We ran r2SCAN+rVV10 on GeSc4Te7 (space group P-3m1) and found that its electron effective mass is 0.66 m0.

When Ge1 Sb1 Sc1 Te4 (space group R3m) ((0001)-plane biaxial strain: +1%) is calculated with r2SCAN+rVV10, the average volume per atom is 30.4 Å³ per atom.